Formula & Case & Functional & Remark & Result \\
\hline
interstitial O in amorphous InGaZnO4 (cooled at 270 K/ps) & at a site where it rests at charge 0 as a peroxide ion, with O bonded to Ga at 1.90 Å, Ga at 2.04 Å, and O bonded to In at 2.31 Å, Zn at 2.31 Å, In at 2.63 Å & DD-PBE0 & a learned potential made the glass; not checked against measurements, and a related check on crystals missed; a single hole may be bound too weakly; one site in one model & defect correlation energy U_eff -1.28 eV \\
near-interface H interstitial in SiO$_{2}$/Si(110) & 7.5 Å into the Si from interface 2, bonded to 2 Si at charge +1, bonded to 1 Si at charge -1 & HISS & one site in one model; the same calculation in HSE06 missed its lab check & effective U for charge state 0 -0.34 eV \\
self-trapped holes (a peroxide at charge +2) in amorphous In-Ga-Zn oxide (In:Ga:Zn = 5:1:3) & on atoms within a few Å of an O site at the top of the valence band, originally bonded to Zn at 1.89 Å, In at 2.07 Å, In at 2.24 Å, In at 2.24 Å & DD-PBE0 & a learned potential made the glass; not checked against measurements, and a related check on crystals missed; a single hole may be bound too weakly; one site in one model & defect correlation energy U_eff -0.54 eV \\
peroxide center from intrinsic hole trapping (q = +2) in amorphous indium-gallium-zinc oxide with a metal atom ratio of 2:1:3 & localized within a few Å of a VBM O site, initially with d(O–Zn) = 1.89, 1.92, 1.96 Å and d(O–In) = 2.11 Å & HISS & a learned potential made the glass; not checked against measurements, and a related check on crystals missed; a single hole may be bound too weakly; one site in one model & defect correlation energy U_eff -1.79 eV \\